Simulation summary

When an Al atom (in C4H9AlO; bonded to O and C, and to 2 O of the surface) of the adsorbed product of the step O-AlMe(OiPr)* + H → O-AlMe(OCMe2)* + H2 (earlier: AlMe2(OiPr) monomer binds at O-H and loses Me as CH4) on (101) face of alpha-cristobalite SiO2 carrying 4.9 hydroxyls per square nanometre as single silanols (coverage 0.61 × 10¹⁴ cm⁻²) is calculated with r2SCAN ΔSCF on r2SCAN+rVV10 geometries (remark: not checked against measurements; the product may have lower forms), the Al 2p3/2 binding energy shift vs. gaseous dimethylaluminum isopropoxide (reference Al bonded to O and 2 C) is 0.09 eV, the initial-state part of the Al 2p3/2 shift (relative to Al bonded to O and 2 C in gaseous AlMe2(OiPr)) is 0.68 eV and the final-state (screening) part of the Al 2p3/2 shift (relative to Al bonded to O and 2 C in gaseous AlMe2(OiPr)) is -0.59 eV. We ran r2SCAN ΔSCF on r2SCAN+rVV10 geometries on a surface Al atom (bonded to 6 Ni and 2 Al, and to Cl of the adsorbate; 0.2 Å above the adsorbate-free surface's top heavy atom; one of 4 alike) beside intact adsorbed WCl5 on pristine NiAl (110) facet (coverage 1.08 × 10¹⁴ cm⁻²) (remark: its lab check passed, but had no case like this; may include a change of magnetic state) and found that its Al 2p3/2 core-level shift with respect to the substrate line is 0.44 eV and its final-state contribution to the Al 2p3/2 core-level shift relative to the substrate peak is -0.10 eV. When a surface Al atom (bonded to 3 N, and to N of the adsorbate; level with the adsorbate-free surface's top heavy atom) beside intact adsorbed NH3 on pristine AlN (10-10) facet (coverage 1.08 × 10¹⁴ cm⁻²) is calculated with r2SCAN ΔSCF on r2SCAN+rVV10 geometries (remark: its lab check passed, but had no case like this), the Al 2p3/2 core-level shift with respect to the substrate line is 0.41 eV, the Al 2p3/2 BE shift from the substrate line (initial-state part only) is 0.16 eV and the final-state contribution to the Al 2p3/2 core-level shift relative to the substrate peak is 0.25 eV. We ran HSE06 ΔSCF on r2SCAN+rVV10 geometries on an Al atom (bonded to 3 C, and to O of the surface) of intact adsorbed AlEt3 on hydroxylated monoclinic HfO2(-111), with 2.3 terminal OH and 2.3 bridging OH per nm² (coverage 0.76 per nm²) (remark: not checked against measurements; a bond of the surface opens) and found that its Al 2p3/2 BE shift vs. Al bonded to 3 C in AlEt3(g) is -1.60 eV. When an Al atom (in C4H10Al; bonded to 2 C, and to 4 Mo of the surface) of reacted AlEt3 (split into C4H10Al (on Mo) and C2H5 (on Mo)) on adsorbate-free Mo(110) (coverage 0.89 × 10¹⁴ cm⁻²) is calculated with PBEsol ΔSCF on r2SCAN+rVV10 geometries (remark: not checked against measurements; other products may be lower), the core-level Al 2p3/2 binding-energy shift (relative to Al bonded to 3 C in gaseous AlEt3, after adding the adsorbate-free surface's work function) is -1.94 eV. When a surface Al atom (bonded to 3 O, and to N of the adsorbate; 0.3 Å above the adsorbate-free surface's top heavy atom) beside intact adsorbed N2H4 on clean α-Al2O3(0001) surface (coverage 0.73 × 10¹⁴ cm⁻²) is calculated with HSE06 ΔSCF on r2SCAN+rVV10 geometries, the Al 2p3/2 core-level shift with respect to the substrate line is -0.33 eV. When a surface Al atom (bonded to 6 Ru and 2 Al, and to O of the adsorbate; 0.1 Å above the adsorbate-free surface's top heavy atom) beside intact adsorbed CF3COOH on bare RuAl(110) (coverage 1.00 per nm²) is calculated with RPBE ΔSCF on r2SCAN+rVV10 geometries (remark: its lab check passed, but had no case like this), the Al 2p3/2 core-level shift with respect to the substrate line is 0.66 eV. We ran r2SCAN ΔSCF on r2SCAN+rVV10 geometries on an Al atom (bonded to 3 C, and to O of the surface) of intact adsorbed AlMe3 on bare amorphous InGaZnO4 (coverage 0.86 per nm²) (remark: not checked against measurements; one small patch, and a learned potential made the glass; at best metastable, as a reacted form is lower) and found that its Al 2p3/2 core-level shift vs. Al bonded to 3 C in gas-phase Al(CH3)3 is -0.55 eV, its initial-state part of the Al 2p3/2 shift (relative to Al bonded to 3 C in gaseous AlMe3) is 0.93 eV and its final-state (screening) part of the Al 2p3/2 shift (relative to Al bonded to 3 C in gaseous AlMe3) is -1.48 eV. When an Al atom (bonded to 3 N, and to Si of the surface) of intact adsorbed Al(NMe2)3 on clean Si(100)-p(2×2) surface with asymmetric dimers (coverage 0.85 × 10¹⁴ cm⁻²) is calculated with r2SCAN ΔSCF on r2SCAN+rVV10 geometries (remark: not checked against measurements), the core-level Al 2p3/2 binding-energy shift (relative to Al bonded to 3 N in gaseous Al(NMe2)3) is 0.40 eV, the initial-state part of the Al 2p3/2 shift (relative to Al bonded to 3 N in gaseous Al(NMe2)3) is 2.58 eV and the final-state (screening) part of the Al 2p3/2 shift (relative to Al bonded to 3 N in gaseous Al(NMe2)3) is -2.18 eV. We ran r2SCAN ΔSCF on r2SCAN+rVV10 geometries on an Al atom (bonded to 3 N of the surface) of reacted AlCl3 (split into Al (on N) and 3 × Cl (on Si)) on adsorbate-free β-Si3N4(0001) (coverage 0.67 × 10¹⁴ cm⁻²) (remark: not checked against measurements; the surface is metastable, as it has a lower form; other products may be lower) and found that its Al 2p3/2 core-level shift with respect to Al bound to 3 Cl atoms in gaseous AlCl3 is -1.93 eV, its Al 2p3/2 CLS in the initial-state approximation, relative to Al bonded to 3 Cl in an isolated AlCl3 molecule is -0.27 eV and its final-state relaxation contribution to the Al 2p3/2 chemical shift from aluminum bonded to 3 chlorine atoms in the free AlCl3 molecule is -1.66 eV. When an Al atom (bonded to 3 Cl, and to N of the surface) of intact adsorbed AlCl3 on clean, distorted cubic TaN(100) surface (coverage 0.65 × 10¹⁴ cm⁻²) is calculated with r2SCAN ΔSCF on r2SCAN+rVV10 geometries (remark: not checked against measurements; the thin slab distorts; the surface is metastable, as it has a lower form; the slab is probably too thin, so it may be 0.4 eV off), the aluminum 2p3/2 core-electron binding energy shift (ΔCEBE) from Al bonded to 3 Cl in gaseous AlCl3, after addition of the work function of the surface without adsorbate is -3.88 eV, the initial-state Al 2p3/2 binding energy shift (vs. Al bound to 3 Cl in gaseous AlCl3, work function of the adsorbate-free surface added) is -1.50 eV and the final-state (FS) term of the Al 2p3/2 CLS (ref. Al bound to 3 Cl in AlCl3 gas, adsorbate-free surface WF added) is -2.38 eV. When an Al atom (bonded to 2 C, and to O and Ru of the surface) of intact adsorbed AlHMe2 on Ru(0001)-p(2×2)-O (θ = 1/4, hcp sites) (coverage 0.99 × 10¹⁴ cm⁻²) is calculated with PBEsol ΔSCF on r2SCAN+rVV10 geometries (remark: not checked against measurements; partly dissociated, with a bond stretched by over 18%; at best metastable, as a reacted form is lower), the core-level Al 2p3/2 binding-energy shift (relative to Al bonded to H and 2 C in gaseous AlHMe2, after adding the adsorbate-free surface's work function) is -1.93 eV.